First-principles data

## solid Sn(C7H5O2)2(Me)2 (C7H5O2 has SMILES O=c1cccccc1[O-]), molecular crystal, SG P21/c, 4 f.u./primitive cell
r²SCAN-D4//rev-vdW-DF2 results
remark: the same calculation in rev-vdW-DF2 missed its lab check on differences between like compounds; melting and decomposition are ignored; this method overstates metal-organics' vapor pressures, on average over tenfold
common logarithm of the equilibrium vapor pressure in Pa at 25 °C: -4.5
common logarithm of the equilibrium vapor pressure in Pa at 125 °C: 1.0
common logarithm of the equilibrium vapor pressure in Pa at 175 °C: 2.9
common logarithm of the equilibrium vapor pressure in Pa at 225 °C: 4.3
sublimation point at 1 Torr: 426 K

## amorphous Si40O40N18C10H14 cell representing SiOCN with 11 at.% H, reaction Si-C + H2S → Si-SH + H-C of one molecule with one Si-C bond, at one Si–C bond, 2.03 Å long, picked to give a low transition state, the attacked Si bound to 1 O, 1 N and 2 C and the leaving C bound to 4 Si at 99°, 115° and 116° to the bond
PBE0-D3(BJ) on r²SCAN+rVV10 geometries results
remark: barely checked against measurements; the glass is a bond-switching model; probably about 0.2 eV too low, to judge by coupled cluster on molecules; the highest of 2 saddles
energy of the activated complex relative to the free gas and the bare glass: 1.40 eV
ΔE‡ relative to the molecule's lowest minimum beside the bond: 2.03 eV